Computed values

Task: estimate the HSE06 with spin–orbit coupling result for p-type conduction in cubic K₂SiF₆ [Fm-3m, No. 225] (remark: The holes are so heavy that they may hop rather than move in bands, which the calculation assumes).
Answer: Seebeck coefficient at 300 K and a carrier concentration of 1e+18 cm⁻³ 851 μV K⁻¹, Seebeck coefficient at 300 K and a carrier concentration of 1e+19 cm⁻³ 652 μV K⁻¹, Seebeck coefficient at 300 K and a carrier concentration of 1e+20 cm⁻³ 454 μV K⁻¹ and Seebeck coefficient at 300 K and a carrier concentration of 1e+21 cm⁻³ 256 μV K⁻¹

Q: What does r²SCAN give for SrY₂F₈ [C2/m, No. 12] (remark: has imaginary modes; without LO-TO splitting)?
A: The maximum zone-center phonon frequency (no LO-TO splitting) is 458 cm-1.